{"compound": "Al2PBi", "space_group": "R-3m", "system": "on the lattice of Al2PSb", "method": "DFT (PBEsol)", "density of states at the Fermi level [states/eV per atom]": 0.384, "mean Fermi velocity [10⁵ m/s]": 9.791}
{"compound": "NbSn2S3Se3", "space_group": "P3m1", "system": "-1.5% biaxial strain in the (0001) plane", "method": "rev-vdW-DF2", "density of states at the Fermi level [states/eV per atom]": 0.318, "energy relative to the unstrained cell [meV/atom]": 4.589, "mean in-plane stress, positive in tension [GPa]": -2.213}
{"compound": "hexagonal MoP", "space_group": "P6_3/mmc", "system": "+2% equibiaxial strain in (0001)", "method": "DFT (PBEsol)", "density of states at the Fermi level [states/eV per atom]": 0.422, "mean Fermi velocity [10⁵ m/s]": 5.954, "energy relative to the unstrained cell [meV/atom]": 12.89, "mean in-plane stress, positive in tension [GPa]": 6.979}
{"compound": "Ta2MoGa", "space_group": "Fm-3m", "method": "DFT (PBEsol)", "density of states at the Fermi level [states/eV per atom]": 1.323, "mean Fermi velocity [10⁵ m/s]": 2.803}
{"compound": "SnReS2Se2", "space_group": "P3m1", "method": "r2SCAN+rVV10", "density of states at the Fermi level [states/eV per atom]": 0.395}
{"compound": "trigonal Se2V", "space_group": "P-3m1", "system": "using the HfSe2 cell parameters", "method": "PBE+D3(BJ)", "density of states at the Fermi level [states/eV per atom]": 0.725, "mean Fermi velocity [10⁵ m/s]": 1.605, "spin polarisation near the Fermi level [%]": 75.86, "largest spin moment on one atom [μB]": 1.336}
{"compound": "tetragonal Se2Ti", "space_group": "P4_2/nmc", "system": "at 4 GPa", "method": "DFT (PBE)", "density of states at the Fermi level [states/eV per atom]": 0.099}
{"compound": "tetragonal IrMnPb2Y2", "space_group": "P-4m2", "method": "DFT (PBEsol)", "density of states at the Fermi level [states/eV per atom]": 1.048, "spin polarisation near the Fermi level [%]": 30.09, "largest spin moment on one atom [μB]": 3.447}
{"compound": "orthorhombic MnZr", "space_group": "Cmmm", "system": "using the NbMn cell parameters", "method": "DFT-LDA", "density of states at the Fermi level [states/eV per atom]": 1.166, "mean Fermi velocity [10⁵ m/s]": 4.275, "largest spin moment on one atom [μB]": 0.000}
{"compound": "MoWSb2", "space_group": "P-3m1", "system": "on the lattice of CrWSb2", "method": "DFT (PBEsol)", "density of states at the Fermi level [states/eV per atom]": 1.016, "mean Fermi velocity [10⁵ m/s]": 2.889, "spin polarisation near the Fermi level [%]": -13.65, "largest spin moment on one atom [μB]": 0.577}
{"compound": "Co2Cu2InAl", "space_group": "P-6m2", "method": "AM05", "density of states at the Fermi level [states/eV per atom]": 0.626, "spin polarisation near the Fermi level [%]": -28.48, "largest spin moment on one atom [μB]": 1.024}
{"compound": "C15 Au2Na", "method": "DFT (PBE)", "density of states at the Fermi level [states/eV per atom]": 0.237}